formula & system & theory & remark & nuclear quadrupole coupling constant C_Q of ²H [MHz] & asymmetry parameter of the nuclear quadrupole interaction \\
\hline
a-GaZnO (Ga:Zn = 5:1) & H atom (neighbours Ga at 1.55 Å (which has 3 O), Ga at 2.13 Å (3 O); nearest O at 2.69 and 2.76 Å) at an O vacancy holding one H (charge -1; as H on metal; the missing O was bonded to 3 Ga; nearest metals Ga at 1.6 Å, Ga at 2.1 Å, Ga at 2.2 Å, Zn at 3.2 Å and Ga at 3.6 Å) & HSE06 on r2SCAN geometries & such values missed their lab check, which had only other elements; a learned potential made the glass; metals trap two of the electrons & 0.085 & 0.10 \\